ordered Ta₀.₆Nb₀.₄Ru [P4/mmm, #123], (110) in-plane biaxial strain of -2% by DFT (LDA) => DOS within ~0.2 eV of EF 1.016 states/eV per atom
MoSiC₂ [P3m1, #156], (101̄0) in-plane biaxial strain of +0.8% by DFT (LDA) => DOS within ~0.2 eV of EF 0.415 states/eV per atom, strain energy per atom 1.658 meV/atom, half-trace of the in-plane stress tensor (compression negative) 3.444 GPa
Pt₃Hg [Pm3̄m, #221] by DFT-r2SCAN => DOS within ~0.2 eV of EF 0.952 states/eV per atom, average Fermi velocity 4.011 10⁵ m/s
Ru₆GeAs [R3̄m, #166] by PW91 => DOS within ~0.2 eV of EF 1.169 states/eV per atom
Mg₂Cu₅ [I4/mmm, #139], (001) in-plane biaxial strain of -1.5% by optB88-vdW => DOS within ~0.2 eV of EF 0.311 states/eV per atom
Co₂Pt₂GeSi₃ [Pm, #6] by DFT-PBE => DOS within ~0.2 eV of EF 0.229 states/eV per atom
SrIn [Pm3̄m, #221] by r2SCAN+D3(BJ) => DOS within ~0.2 eV of EF 0.513 states/eV per atom, average Fermi velocity 8.521 10⁵ m/s
β′-AgZn, (001) in-plane biaxial strain of -2.25% by DFT-PBEsol => DOS within ~0.2 eV of EF 0.240 states/eV per atom, average Fermi velocity 14.74 10⁵ m/s, half-trace of the in-plane stress tensor (compression negative) -0.586 GPa
Ba₂FeNbO₆ [Amm2, #38] by DFT-PBE => DOS within ~0.2 eV of EF 0.233 states/eV per atom, spin polarization near the Fermi level -56.19 %, max. atomic spin moment ms 3.579 Bohr magnetons
GeVCSn [R3m] by r2SCAN+rVV10 => DOS within ~0.2 eV of EF 0.502 states/eV per atom, average Fermi velocity 5.897 10⁵ m/s
Ta2Nb2AsP3 [Pmm2], -1.2% uniaxial strain along [100] by DFT-PBE (remark: doubtful: the k-mesh, or the interpolation on it, may be too coarse) => DOS within ~0.2 eV of EF 0.123 states/eV per atom
Ni6BSi2 [P-62m], +1.6% uniaxial strain along [0001], other dimensions held by DFT-PBE => DOS within ~0.2 eV of EF 0.447 states/eV per atom
TaMo [P4/nmm, #129] by optB88-vdW => DOS within ~0.2 eV of EF 0.595 states/eV per atom, average Fermi velocity 7.227 10⁵ m/s
Sr₂SnNbO₆ [P4/mmm, #123] by optB88-vdW => DOS within ~0.2 eV of EF 0.307 states/eV per atom
Pd₂Ni₂SiGe₃ [Pm, #6], (001) in-plane biaxial strain of -1% by DFT-PBEsol => DOS within ~0.2 eV of EF 0.318 states/eV per atom, strain energy per atom 1.954 meV/atom, half-trace of the in-plane stress tensor (compression negative) -2.163 GPa
La3Zr3In2C2 [P-4m2] by revTPSS => DOS within ~0.2 eV of EF 0.549 states/eV per atom